Computed values

Calculations on Mn$_{2}$FeTaO$_{6}$ (space group No. 146) with PBE+U yield a largest atomic spin magnetic moment of 4.600 μB.
Calculations on BaZrPI (space group No. 160) (-2.4% biaxial strain parallel to (10$\bar{1}$0)) with DFT-PBEsol yield a unit-cell parameter a of 4.121 Å, a cell parameter along the c axis of 23.03 Å, a density ρ of 5.830 g/cc, a nearest-neighbor distance averaged over all atoms of 2.812 Å, a minimum first-shell coordination distance d$_{min}$ of I of 3.073 Å and a maximum first-shell bond length around iodine of 3.124 Å.
Calculations on MoReP2Cl2 (space group P-6m2) (at 2 GPa) with LAK yield a calculated band gap of 0.00 eV.
Calculations on V2S2SeTe (space group P3m1) with DFT-r2SCAN yield a magnetic moment per atom of 0.32 μ_B/atom.